| Compound | System | Theory | Remark | Result |
|---|---|---|---|---|
| amorphous ternary oxide containing indium and gallium in a mole ratio of 1 to 5 | 12 In atoms, quenched structure 3, no defects | LAK on r2SCAN geometries | such values missed their lab check, which had only other elements; a learned potential made the glass | mean size of the quadrupole coupling C_Q of ¹¹⁵In (over all) 207 MHz; mean size of the quadrupole coupling C_Q of ¹¹⁵In (over the 5 bonded to 5 O) 209 MHz; mean size of the quadrupole coupling C_Q of ¹¹⁵In (over the 7 bonded to 6 O) 205 MHz |
| a-InGaZnO (In:Ga:Zn = 10:1:1) | pristine | HSE06 on r2SCAN geometries | such values missed their lab check, which had only other elements; a learned potential made the glass | mean size of the quadrupole coupling C_Q of ¹¹⁵In (mean over 7 quenched samples) 212 MHz; mean size of the quadrupole coupling C_Q of ¹¹⁵In (lowest of 7 quenched samples) 201 MHz; mean size of the quadrupole coupling C_Q of ¹¹⁵In (highest of 7 quenched samples) 225 MHz; scatter (1σ) of the mean size of the quadrupole coupling C_Q of ¹¹⁵In (over 7 quenched samples) 9 MHz |
| amorphous In-Ga-Zn oxide (In:Ga:Zn = 3:2:1) | 36 In atoms, defect-free, quenched sample 7 | LAK on r2SCAN geometries | such values missed their lab check, which had only other elements; a learned potential made the glass | mean size of the quadrupole coupling C_Q of ¹¹⁵In (over all) 193 MHz; mean size of the quadrupole coupling C_Q of ¹¹⁵In (over the 13 bonded to 5 O) 252 MHz; mean size of the quadrupole coupling C_Q of ¹¹⁵In (over the 22 bonded to 6 O) 161 MHz |
| amorphous ternary oxide containing indium and zinc in a mole ratio of 2 to 1 | 48 In atoms, quenched structure 8, no defects | r2SCAN with semicore states | such values missed their lab check, which had only other elements; a learned potential made the glass | mean size of the quadrupole coupling C_Q of ¹¹⁵In (over all) 214 MHz; mean size of the quadrupole coupling C_Q of ¹¹⁵In (over the 3 bonded to 4 O) 294 MHz; mean size of the quadrupole coupling C_Q of ¹¹⁵In (over the 22 bonded to 5 O) 231 MHz; mean size of the quadrupole coupling C_Q of ¹¹⁵In (over the 23 bonded to 6 O) 187 MHz |
| amorphous ternary oxide containing indium and gallium in a mole ratio of 1 to 2 | 24 In atoms, quenched structure 7, no defects | r2SCAN with semicore states | such values missed their lab check, which had only other elements; a learned potential made the glass | mean size of the quadrupole coupling C_Q of ¹¹⁵In (over all) 259 MHz; mean size of the quadrupole coupling C_Q of ¹¹⁵In (over the 9 bonded to 5 O) 259 MHz; mean size of the quadrupole coupling C_Q of ¹¹⁵In (over the 13 bonded to 6 O) 255 MHz |
| a-InGaZnO (In:Ga:Zn = 1:2:1) | pristine | r²SCAN | such values missed their lab check, which had only other elements; a learned potential made the glass | mean size of the quadrupole coupling C_Q of ¹¹⁵In (mean over 8 quenched samples) 212 MHz; mean size of the quadrupole coupling C_Q of ¹¹⁵In (lowest of 8 quenched samples) 195 MHz; mean size of the quadrupole coupling C_Q of ¹¹⁵In (highest of 8 quenched samples) 240 MHz; scatter (1σ) of the mean size of the quadrupole coupling C_Q of ¹¹⁵In (over 8 quenched samples) 16 MHz |